Calculated properties

Q: What does r²SCAN give for wolframite-type InVO4 (P2/c) (+3% biaxial strain in the (001) plane, other dimensions held)?
A: The energy difference ΔE with respect to the unstrained lattice is 22.25 meV atom⁻¹ and the half-trace of the in-plane stress tensor (compression negative) is 9.816 GPa.

Task: estimate the GGA-PBEsol result for Cd2O8Zr3 (C2/m, monoclinic) (under uniaxial strain of -1.6% in the [001] direction).
Answer: energy difference ΔE with respect to the unstrained lattice 1.972 meV atom⁻¹ and σ_uniaxial (tensile > 0) -2.714 GPa

Task: estimate the optB88-vdW result for PdPtSe4 (P2_1/c, monoclinic) ((001)-plane biaxial strain: +4.5%, cell clamped out of plane).
Answer: energy difference ΔE with respect to the unstrained lattice 48.16 meV atom⁻¹ and half-trace of the in-plane stress tensor (compression negative) 6.741 GPa

Task: estimate the MS-B86bl result for wurtzite gallium(III) phosphide ((11-20)-plane biaxial strain: +1.5%, cell clamped out of plane).
Answer: energy difference ΔE with respect to the unstrained lattice 6.722 meV atom⁻¹ and half-trace of the in-plane stress tensor (compression negative) 3.196 GPa

Q: What does DFT-LDA give for As3I4PTe4 (P3m1, trigonal) (under uniaxial strain of +2.4% in the [1-100] direction)?
A: The energy difference ΔE with respect to the unstrained lattice is 3.064 meV atom⁻¹ and the σ_uniaxial (tensile > 0) is 1.424 GPa.

Q: What does r2SCAN+D3(BJ) give for HfS6TiZr (P3m1, trigonal) (ε = +1.5% along [11-20], all other strain components zero)?
A: The energy difference ΔE with respect to the unstrained lattice is 2.169 meV atom⁻¹ and the σ_uniaxial (tensile > 0) is 2.131 GPa.

Q: What does r²SCAN give for Y6WO12 (R-3) (+3% biaxial strain in the (11-20) plane, other dimensions held)?
A: The energy difference ΔE with respect to the unstrained lattice is 24.89 meV atom⁻¹ and the half-trace of the in-plane stress tensor (compression negative) is 9.091 GPa.

Q: What does PET-OMat-S (machine-learned potential) give for Al3PdSr (I4mm, tetragonal) (under +2.25% shear between [001] and [110])?
A: The energy difference ΔE with respect to the unstrained lattice is 1.199 meV atom⁻¹ and the shear stress component is 0.822 GPa.

Task: estimate the PET-OMAD-S+D3(BJ) (machine-learned potential) result for Mg2Al2S2Se3 (P-3m1) (-4.5% uniaxial strain along [1-100]).
Answer: energy difference ΔE with respect to the unstrained lattice 9.965 meV atom⁻¹ and σ_uniaxial (tensile > 0) -3.384 GPa

Q: What does PET-OMat-S (machine-learned potential) give for VCr3B2 (Fmm2) (+1.6% uniaxial strain along [001])?
A: The energy difference ΔE with respect to the unstrained lattice is 2.953 meV atom⁻¹ and the σ_uniaxial (tensile > 0) is 5.998 GPa.

Task: estimate the GGA-PBEsol result for PbCdSn2Se4 (P2/m) (+1.5% uniaxial strain along [100], other dimensions held).
Answer: energy difference ΔE with respect to the unstrained lattice 1.528 meV atom⁻¹ and σ_uniaxial (tensile > 0) 1.241 GPa

Q: What does PET-MAD-S 1.6 (machine-learned potential) give for SiSn9 (R3m, rhombohedral) (+2% biaxial strain parallel to (0001))?
A: The energy difference ΔE with respect to the unstrained lattice is 7.162 meV atom⁻¹ and the half-trace of the in-plane stress tensor (compression negative) is 1.651 GPa.

Task: estimate the DFT-LDA result for NaH2N (P-421m) (-0.5% biaxial strain in the (001) plane).
Answer: energy difference ΔE with respect to the unstrained lattice 0.140 meV atom⁻¹ and half-trace of the in-plane stress tensor (compression negative) -0.346 GPa

Q: What does PET-MAD-S 1.6 (machine-learned potential) give for Ge2N2O (Cmc21) (+2% uniaxial strain along [010], other dimensions held)?
A: The energy difference ΔE with respect to the unstrained lattice is 2.437 meV atom⁻¹ and the σ_uniaxial (tensile > 0) is 2.673 GPa.

Q: What does r²SCAN give for beta-Si3N4 (P63/m) (+2.25% shear strain between [0001] and [1-100])?
A: The energy difference ΔE with respect to the unstrained lattice is 1.797 meV atom⁻¹ and the shear stress component is 2.460 GPa.

Q: What does rev-vdW-DF2 give for HfTiSi2S8 (I-4m2) (-1.5% uniaxial strain along [100])?
A: The energy difference ΔE with respect to the unstrained lattice is 2.099 meV atom⁻¹ and the σ_uniaxial (tensile > 0) is -2.188 GPa.

Task: estimate the PET-OMat-S (machine-learned potential) result for Cd4HgS4Te (Imm2, orthorhombic) (+1% biaxial strain parallel to (001)).
Answer: energy difference ΔE with respect to the unstrained lattice 0.767 meV atom⁻¹ and half-trace of the in-plane stress tensor (compression negative) 0.436 GPa

Task: estimate the DFT-LDA result for MgTe (F-43m) (+1% uniaxial strain along [001]).
Answer: energy difference ΔE with respect to the unstrained lattice 0.241 meV atom⁻¹ and σ_uniaxial (tensile > 0) 0.238 GPa

Task: estimate the PET-OMAD-S (machine-learned potential) result for Al6N5P (P31m, trigonal) (+1.2% biaxial strain parallel to (0001)).
Answer: energy difference ΔE with respect to the unstrained lattice 3.831 meV atom⁻¹ and half-trace of the in-plane stress tensor (compression negative) 4.312 GPa

Task: estimate the SevenNet-l3i5 (machine-learned potential) result for CdMgS4Zn2 (R3m, rhombohedral) (ε = -3.6% along [11-20], all other strain components zero).
Answer: energy difference ΔE with respect to the unstrained lattice 8.621 meV atom⁻¹ and σ_uniaxial (tensile > 0) -3.502 GPa

Q: What does r²SCAN give for AuGeLu (P6_3mc, hexagonal) (under uniaxial strain of +1% in the [1-100] direction)?
A: The energy difference ΔE with respect to the unstrained lattice is 0.708 meV atom⁻¹ and the σ_uniaxial (tensile > 0) is 1.118 GPa.

Task: estimate the r²SCAN result for CoSb2-type iridium pernitride (-1.2% biaxial strain parallel to (010)).
Answer: energy difference ΔE with respect to the unstrained lattice 7.949 meV atom⁻¹ and half-trace of the in-plane stress tensor (compression negative) -11.90 GPa

Q: What does r²SCAN give for B3N2P (Imm2, orthorhombic) (-1% biaxial strain parallel to (100))?
A: The energy difference ΔE with respect to the unstrained lattice is 3.926 meV atom⁻¹ and the half-trace of the in-plane stress tensor (compression negative) is -7.845 GPa.

Task: estimate the r2SCAN+D3(BJ)-ATM result for K2MgNa2P4Zn3 (Fmm2, orthorhombic) (under uniaxial strain of +3% in the [100] direction).
Answer: energy difference ΔE with respect to the unstrained lattice 4.549 meV atom⁻¹ and σ_uniaxial (tensile > 0) 2.234 GPa

Task: estimate the r2SCAN-L result for delafossite silver indium oxide (+0.8% biaxial strain parallel to (11-20)).
Answer: energy difference ΔE with respect to the unstrained lattice 1.472 meV atom⁻¹ and half-trace of the in-plane stress tensor (compression negative) 1.989 GPa

Task: estimate the GGA-PBEsol result for FRb3Te (Pm-3m, cubic) (+3% biaxial strain parallel to (001)).
Answer: energy difference ΔE with respect to the unstrained lattice 7.119 meV atom⁻¹ and half-trace of the in-plane stress tensor (compression negative) 1.178 GPa

Q: What does r²SCAN give for Al2Ga3P2Sb3 (R3m, rhombohedral) (under +6.75% shear between [11-20] and [1-100])?
A: The energy difference ΔE with respect to the unstrained lattice is 15.72 meV atom⁻¹ and the shear stress component is 2.892 GPa.

Task: estimate the PET-MAD-S 1.6 (machine-learned potential) result for Al3N4Sc (R3m, rhombohedral) ((0001)-plane biaxial strain: +1.5%, cell clamped out of plane).
Answer: energy difference ΔE with respect to the unstrained lattice 6.985 meV atom⁻¹ and half-trace of the in-plane stress tensor (compression negative) 6.378 GPa

Task: estimate the optPBE-vdW result for Cs2SrPb2Se4 (C2/m) (-0.5% biaxial strain in the (001) plane).
Answer: energy difference ΔE with respect to the unstrained lattice 0.263 meV atom⁻¹ and half-trace of the in-plane stress tensor (compression negative) -0.199 GPa

Task: estimate the r²SCAN result for chalcopyrite magnesium silicon nitride (I-42d, tetragonal) (+2% biaxial strain parallel to (001)).
Answer: energy difference ΔE with respect to the unstrained lattice 4.320 meV atom⁻¹ and half-trace of the in-plane stress tensor (compression negative) 3.424 GPa

Q: What does MS-B86bl give for scheelite-type scandium vanadate (I4_1/a, tetragonal) (+1.5% biaxial strain parallel to (001))?
A: The energy difference ΔE with respect to the unstrained lattice is 4.041 meV atom⁻¹ and the half-trace of the in-plane stress tensor (compression negative) is 4.435 GPa.

Q: What does MACE-MPA-0 (machine-learned potential) give for CaPbSr2Te4 (P2/m, monoclinic) (under uniaxial strain of +0.5% in the [001] direction)?
A: The energy difference ΔE with respect to the unstrained lattice is 0.135 meV atom⁻¹ and the σ_uniaxial (tensile > 0) is 0.243 GPa.